a (110) superlattice of rock-salt SrO and BaO, 1 and 1 cation planes in turn, stress-free, space group P4mm, pseudocubic axes a ≤ b, single domain at 0 K and fixed strain / PBEsol (remark: not checked against measurements; functionals disagree on how polar it is; the cell is polar, so this may be a frozen ferroelectric's response) / secant permittivity along the layer normal between ±1 MV/cm: 47.3 / change in cross-plane polarization from 0 to 1 MV/cm: 4.10 μC/cm2 / capacitive energy density with an electric field of 1 MV/cm across the layers: 2.04 J/cm³
8-formula-unit anatase TiO2 cell containing 2 P_Ti and 2 N_O, lowest-energy config. found, stress = 0, SG P21, ideal anatase axes, a ≤ b, single domain, const. strain, T = 0 K / r2SCAN+rVV10 with PBEsol's Born charges and ε∞ (remark: this method missed its lab check) / εr along b between E = −1 and +1 MV/cm: 27.1 / induced polarization along b at 1 MV/cm (stiffer sense): 2.30 μC/cm2 / ESD at 1 MV/cm along b (stiffer bias polarity): 1.14 J/cm³ / electric-field-induced polarisation under 1 MV/cm in the more polarisable sense of the b axis: 2.33 μC/cm2 / energy-storage density W at E = 1 MV/cm (E ∥ b, softer polarity): 1.16 J/cm³
rutile-structured TiO2 with 2 aluminum substituted for titanium and 1 missing oxygen atom per 16 formula units, lowest-energy arrangement considered, +2% biaxial epitaxial strain, (001) film, space group Cm, ideal rutile axes ordered a ≤ b, single-domain state at 0 K with strain held fixed / LDA (remark: the same calculation in r2SCAN+rVV10 missed its lab check; the rutile cell can't hold a distortion that may lower it; seems to include a switch that may be irreversible; the cell is polar, so this may be a frozen ferroelectric's response; undoped rutile TiO2 comes out much too soft) / out-of-plane dielectric constant between fields of ±1 MV/cm: 248 / out-of-plane polarization change ΔP⊥ under a field of 1 MV/cm applied in the stiffer sense: 14.93 μC/cm2 / stored energy density at an out-of-plane field of 1 MV/cm in the stiffer direction: 5.57 J/cm³
rutile-type TiO2, (111) film at +2% biaxial strain, space group C2, the ideal rutile cell's axes a ≤ b, single domain at 0 K and fixed strain / PBEsol (remark: the same calculation in r2SCAN+rVV10 missed its lab check; functionals give different space groups; seems to include a switch that may be irreversible; undoped rutile TiO2 comes out much too soft) / out-of-plane dielectric constant between fields of ±1 MV/cm: 341 / P(1 MV/cm) − P(0) along the film normal: 30.12 μC/cm2 / electrostatic energy density stored at 1 MV/cm along the film normal: 14.04 J/cm³
rutile-type TiO2, film orientation: (001), strain: 50% of full match to RuO2, space group: P42/mnm, axes: ideal rutile cell with a ≤ b, single domain, temperature: 0 K, fixed strain / PBEsol (remark: the same calculation in r2SCAN+rVV10 missed its lab check; undoped rutile TiO2 comes out much too soft) / out-of-plane dielectric constant between fields of ±1 MV/cm: 340 / P(1 MV/cm) − P(0) along the film normal: 30.05 μC/cm2 / electrostatic energy density stored at 1 MV/cm along the film normal: 11.95 J/cm³
perovskite CaTiO3 with 2 Sn for Ti in 8 formula units, one quasi-random cell, stress-free, space group P21, pseudocubic axes a ≤ b ≤ c, single domain at 0 K and fixed strain / PBEsol (remark: the same calculation in r2SCAN+rVV10 missed its lab check; r2SCAN+rVV10 overestimates undoped CaTiO3's permittivity) / εr along b between E = −1 and +1 MV/cm: 123 / P_ind along b at 1 MV/cm: 10.82 μC/cm2 / energy storage density at 1 MV/cm along b: 3.00 J/cm³
anatase cell of 8 TiO2 units with nitrogen replacing 1 of the oxygen atoms and 1 H in the interstices, Cm symmetry, lowest in energy of the configurations tested, zero-stress cell, axes as in ideal anatase (a ≤ b), single domain at constant strain and 0 K / r2SCAN+rVV10 with PBEsol's Born charges and ε∞ (remark: this method missed its lab check) / εr along b between E = −1 and +1 MV/cm: 60.5 / P_ind along b at 1 MV/cm: 5.27 μC/cm2 / energy storage density at 1 MV/cm along b: 2.61 J/cm³
SrZrO3 perovskite, single-domain Pnma film, (001) epitaxy, isotropic in-plane strain +2%, pseudocubic b ≥ a, lattice vectors held fixed, 0 K / r2SCAN+rVV10 with PBEsol's Born charges and ε∞ (remark: not checked against measurements) / out-of-plane dielectric constant between fields of ±1 MV/cm: 32.0 / P(1 MV/cm) − P(0) along the film normal: 2.74 μC/cm2 / electrostatic energy density stored at 1 MV/cm along the film normal: 1.38 J/cm³